| crystal | symmetry | theory | calculated smallest direct gap [eV] |
|---|---|---|---|
| Na<sub>2</sub>O | Pnma, No. 62 | HSE06 | 3.372 |